Computed values

Crystal  Symmetry  System  Theory  Calculated smallest direct gap [eV]
MgCd₄Se₅  Cm, monoclinic  (010)-oriented surface, 6.4 Å slab  vdW-DF-cx  1.864
CaGeSeO₆  P312, trigonal  (11-20)-oriented surface, 7.3 Å slab  HISS+SOC  5.035
KHfO₃  C2/c, monoclinic  (001)-oriented surface, 8.3 Å slab  HSE12s  4.793
SnSiGe₂  Imm2, orthorhombic  (110)-oriented surface, hydrogen-terminated film, 11.8 Å thick  TASK  1.647